Experiment gives SnSe (Pnma) a work function of 3.9 eV. Calculations on a (110) slab of NaCl-type SnSe (10.5 Å thin film) with GGA-PBEsol yield a work function of 4.1 eV.
With GGA-PBEsol, we obtain for a Hf dopant on a Ca site in cubic Laves phase Ni2Ca (1/8 substitution) a lattice constant a of 7.038 Å, a mean distance from the doped site to its 16 nearest neighbours of 2.888 Å and a change in volume per atom of -1.360 %.
With DFT-LDA, we obtain for a sheet of Rh3IrAs4I4 (remark: doubtful) a density of states within about 0.4 eV of the Fermi level of 0.594 states/eV per atom.
When Hf0.5Ti0.5O2 (orthorhombic, Pbcn) is measured, the optical gap is 3.42 eV (film, annealed, indirect allowed transition, XPS Hf:Ti 0.38:0.62, optical absorption). With GGA-PBE, we obtain for a (001) slab of monoclinic ordered Hf0.5Ti0.5O2 (P21/c) (7.8 Å thin film) a calculated band gap of 2.4 eV.
With GGA-PBEsol, we obtain for a (111) slab of antifluorite Li2Se (10.3 Å thin film) a calculated band gap of 3.2 eV.
Calculations on a neutral Pt vacancy defect in tetragonal Pd2Pt (I4/mmm) (27-atom supercell) with GGA-PBE (remark: doubtful) yield a density of states within about 0.4 eV of the Fermi level of 1.576 states/eV per atom.
Experiment gives Si (Fd-3m) a band gap of 1.1 eV (bulk). Calculations on diamond cubic Si (Fd-3m) with GGA-PBEsol yield a calculated band gap of 0.5 eV.
In experiments on bulk CuInS2 (chalcopyrite, I-42d), the band gap is 1.5 eV. Calculations on the (110) surface of chalcopyrite CuInS2 (I-42d) (7.8 Å film) with HSE yield a calculated band gap of 1.7 eV.